Simulation summary

Q: What does r2SCAN+D3(BJ) give for AgLa₂C₃O₉F in P6̄m2?
A: The CBM effective mass is 0.82 m0.

Task: estimate the r2SCAN result for LuAl₃O₆ in R3.
Answer: CBM effective mass 0.42 m0

Task: estimate the r2SCAN+rVV10 result for Ti₂Sn₂PtS₁₀ in P3̄m1.
Answer: CBM effective mass 1.01 m0

Task: estimate the r2SCAN+D3(BJ) result for Cs₂BaCaZnSe₄ in Cm.
Answer: CBM effective mass 0.32 m0

Q: What does HISS give for YScN₂ in C2/m (remark: doubtful)?
A: The CBM effective mass is 0.28 m0.

Q: What does LDA give for Rb2AuBr in R-3m?
A: The CBM effective mass is 0.34 m0.

Task: estimate the LDA result for LiZrIrGe in F4̄3m.
Answer: CBM effective mass 0.46 m0

Q: What does PBEsol give for ScGa5N6 in P-4m2?
A: The CBM effective mass is 0.20 m0.

Q: What does TASK give for Mg₂GeSiN₄ in I4̄?
A: The CBM effective mass is 0.45 m0.

Task: estimate the r2SCAN+rVV10 result for PbGe₂Br₆ in C2/m.
Answer: CBM effective mass 0.42 m0

Task: estimate the r2SCAN result for InB₃N₄ in Pm.
Answer: CBM effective mass 0.28 m0

Task: estimate the PBEsol result for ordered CdS₀.₆Te₀.₄ in I4̄m2.
Answer: CBM effective mass 0.07 m0

Q: What does r2SCAN give for NaNbTe₂ in P6̄m2?
A: The CBM effective mass is 0.52 m0.

Q: What does HSE06 give for half-Heusler NbIrGe?
A: The CBM effective mass is 0.26 m0.

Task: estimate the PBEsol result for InGaAl3P5 in R3m.
Answer: CBM effective mass 0.35 m0

Q: What does HSE06 give for NaN3 in I4/mcm?
A: The CBM effective mass is 0.90 m0.

Q: What does r2SCAN+D3(BJ)-ATM give for HgHfCl₆ in R3̄?
A: The CBM effective mass is 0.76 m0.

Task: estimate the PBEsol+SOC result for Na2AgScCl6 in R-3.
Answer: CBM effective mass 1.35 m0

Q: What does r2SCAN give for KCa₂InCl₆ in R3?
A: The CBM effective mass is 0.74 m0.

Task: estimate the SG4 result for LaTaN₂O in Ima2.
Answer: CBM effective mass 0.37 m0

Q: What does rev-vdW-DF2 give for HgSiSbH in P3m1?
A: The CBM effective mass is 0.34 m0.

Task: estimate the TASK result for ScIn₃Se₆ in R3.
Answer: CBM effective mass 0.15 m0

Q: What does r2SCAN give for SnGe₂O₆ in Ima2?
A: The CBM effective mass is 0.34 m0.

Task: estimate the r2SCAN result for Sr5SeS3Te in Cm (remark: doubtful).
Answer: CBM effective mass 0.41 m0